We ran our DFT code (r2SCAN) on Ga in Si(001) at +0.5% strain under Al at Δμ = −0.2 eV and found that its excess surface free energy per unit area is 1.31 J m-2, its potential for clearing is -0.465 eV, its distance in chemical potential to a phase boundary is 0.27 eV and its energy of segregation is -1.13 eV. When Si incorporated in Ge(001) under I exposure with Δμ(I) = −0.39 eV is calculated with VASP (PBE), the excess surface free energy per unit area is 0.713 J m-2, the surface stress (mean) is -0.568 N/m, the distance in chemical potential to a phase boundary is 0.035 eV and the energy of segregation is -0.103 eV. We ran r2SCAN on C in Ge(001) under Br at Δμ = −0.05 eV and found that its excess surface free energy per unit area is 0.273 J m-2, its potential for clearing is -0.854 eV, its distance in chemical potential to a phase boundary is 0.76 eV and its energy of segregation is -0.277 eV. We ran PBEsol, for its lowest face on F₄S₂Sm₂Sr (space group C2/m, no. 12) and found that its surface formation energy per unit area is 0.51 J m-2.